Computed values

- an O vacancy with added H near the interface of amorphous SiO2 on amorphous InGaZnO4 (model 2), 5.7 Å into the amorphous SiO2 from interface 1: HSE06 (remark: one site in one model; the passivant doesn't stay bonded at the defect; its depth differs with its charge; not checked against measurements) E_reaction (passivation, H2 reservoir) at EF = E_midgap of amorphous InGaZnO4, negative for exothermic -1.53 eV